Calculated properties

According to r2SCAN+rVV10, a polar o-phase (Pca21) HfO2 (101) film with 8 layers of metal ions and vacuum on both sides (polar axis: c, biaxial strain: -1.5%, adsorbates: none) (remark: not checked against measurements; it may have no barrier to the lower form; only metastable) has a mean cation Bader charge Q_B in cation layer 7 from the positively polarised surface of 2.64 e and a mean cation Bader charge Q_B in cation layer 8 from the positively polarised surface of 2.59 e.